Task: estimate the HSE06 result for the neutral O vacancy (VO) in SrHOI (C2/m) (32-atom cell).
Answer: calculated widest gap near the Fermi level 5.168 eV and calculated gap between filled and empty levels 5.168 eV

Q: What does r2SCAN give for Pb at the In position (PbIn) (site 2 of 3) in In6Cu6La (C2/m) (1 in 12)?
A: The lattice constant a is 10.76 Å, the lattice constant b is 9.314 Å, the lattice constant c is 5.495 Å, the mean distance from the doped site to its 14 nearest neighbours is 3.118 Å and the change in volume per atom is 1.291 %.

Task: estimate the revTPSS result for TiSnSi2O8 (Pmmm).
Answer: mean electron effective mass 0.87 m_e

Task: estimate the r2SCAN result for Hf3Sc5N8 (R-3m).
Answer: lattice constant a 6.371 Å and lattice constant c 15.61 Å

Task: estimate the LDA result for the Ir6Nb7 (10-11) surface (R-3m) (13.4 Å film) (remark: doubtful: it includes the strain energy of another functional's geometry).
Answer: surface energy 3.23 J/m2

Task: estimate the r2SCAN result for Ni2La2GeAs (P-6m2).
Answer: lattice constant a 4.149 Å and lattice constant c 8.419 Å

Task: estimate the r2SCAN result for a neutral Co-on-Si antisite in MnCoSi2 (P4/mmm) (32-atom cell, from the pure elements).
Answer: formation energy 0.88 eV

Task: estimate the r2SCAN result for Br at the B position (BrB) (3-fold site) in Ti3B4 (Immm) (25% Br).
Answer: density of states within about 0.4 eV of the Fermi level 0.348 states/eV per atom

Task: estimate the PET-OMAD-S+D3(BJ) (machine-learned potential) result for Ga3Tl3Se4Te2 (Cm).
Answer: volume 27.5 Å³/atom

Task: estimate the MACE-MPA-0 (machine-learned potential) result for Zn2Cd4Se3STe2 (Cm).
Answer: shear modulus (Hill average) 14.04 GPa, Young's modulus (Hill average) 37.69 GPa, highest zone-centre vibration of the computed cell 240.7 cm⁻¹, energy of mixing from Cd2ZnS2Te and Cd2ZnSe2Te in the P3m1 structure 10.60 meV/atom, Poisson's ratio (Hill average) 0.342 and longitudinal speed of sound in a polycrystal 3.362 km/s

Task: estimate the PBEsol result for Pd at the Lu position (PdLu) in fergusonite TaLuO4 (C2/c) (1 in 4) (remark: doubtful).
Answer: calculated widest gap near the Fermi level 1.679 eV

Q: What does SG4 give for Al7MgBa2 (P-4m2)?
A: The density of states within about 0.4 eV of the Fermi level is 0.305 states/eV per atom.

Task: estimate the r²SCAN+SOC result for Cd at the Ga position (CdGa) in Ga3In2NiY3 (P31m) (1 in 9) (remark: doubtful: it includes the strain energy of another functional's geometry).
Answer: substitution energy 0.37 eV

Q: What does HSE06+D3 give for a 2D form of triclinic NbS3 (2 layers)?
A: The calculated smallest direct gap is 1.521 eV.
In the lab, bulk NbS3 (type II, P21/m) shows a band gap of 0.38 eV (Peierls gap 2Δ of the charge-density-wave state).

Q: What does PBEsol give for the neutral Sn vacancy (VSn) in HfSnK2Se4 (P2/m) (32-atom cell, from the pure elements)?
A: The formation energy is 1.46 eV.

Task: estimate the PET-MAD-S 1.6 (machine-learned potential) result for BaIr2Sn2 (P4/nmm) (remark: without LO-TO splitting).
Answer: highest zone-center phonon frequency 190 cm-1

Task: estimate the r²SCAN+rVV10 result for the (010) surface of SrS2 (C2/c) (9.0 Å film).
Answer: ionization energy 4.66 eV

Task: estimate the HSE06 result for As at the Sb position (AsSb) (4-fold site) in Ni4La2GeSb3 (P-4m2) (1 in 12) (remark: doubtful: it includes the strain energy of another functional's geometry).
Answer: substitution energy -0.46 eV

Task: estimate the LDA result for P substituting for S (site 2 of 4) in NbWV2S8 (Imm2) (1 in 16) (remark: doubtful: it includes the strain energy of another functional's geometry).
Answer: substitution energy 1.39 eV

Task: estimate the r2SCAN result for V5TaC4 (C2/m).
Answer: density of states within about 0.2 eV of the Fermi level 0.549 states/eV per atom

Task: estimate the PET-OMAD-S (machine-learned potential) result for Y4CTe2 (C2/m).
Answer: volume 24.0 Å³/atom

Task: estimate the HSEsol result for the BiSnIn2Au2 (11-20) surface (R3m) (6.9 Å film).
Answer: calculated band gap 0.00 eV

Q: What does HSE06 give for Ru at the Rh position (RuRh) (site 1 of 2) in Al6CuNi2Rh3 (C2/m) (1 in 9)?
A: The density of states within about 0.4 eV of the Fermi level is 0.314 states/eV per atom.

Q: What does BEEF-vdW give for the B2NP (100) surface (P-4m2) (7.2 Å film)?
A: The calculated smallest direct gap is 0.801 eV.

Q: What does r2SCAN give for the Sn2RhLa (001) surface (Cmcm) (9.2 Å film)?
A: The mean distance to the nearest neighbour is 2.781 Å, the distance between the film's outermost nuclei is 7.277 Å and the shortest distance between two atoms is 2.605 Å.

Task: estimate the rVV10 result for Sn at the In position (SnIn) in Bi2In2Te5 (P-3m1) (1 in 8) (remark: doubtful).
Answer: density of states within about 0.4 eV of the Fermi level 0.392 states/eV per atom

Task: estimate the r2SCAN result for the (001) surface of VNbO4 (P2/c) (10.0 Å film).
Answer: ionization energy 5.05 eV

Q: What does r2SCAN give for a film with its surfaces parallel to the (101) planes of RuNb8 (about 9 Å thick ({310} on the underlying cubic axes))?
A: The density of states within about 0.2 eV of the Fermi level is 0.939 states/eV per atom.

Task: estimate the PBEsol result for the (001) surface of GaTaO4 (C2/m) (6.4 Å film).
Answer: ionization energy 6.96 eV

Q: What does r²SCAN0 give for S at the O position (SO) (site 2 of 4) in Bi2SrO4 (C2/m) (6.25% S)?
A: The calculated widest gap near the Fermi level is 4.273 eV and the calculated gap between filled and empty levels is 4.273 eV.

Q: What does SevenNet-l3i5 (machine-learned potential) give for the neutral Zr vacancy (VZr) (site 2 of 3) in Zr3S4Te2 (P3m1) (36-atom cell, from the pure elements) (remark: doubtful: it includes the strain energy of another functional's geometry)?
A: The formation energy is 4.40 eV.

Q: What does r2SCAN give for Ca substituting for Cu in Cu2Al3 (P-3m1) (1 in 12)?
A: The density of states within about 0.4 eV of the Fermi level is 0.271 states/eV per atom.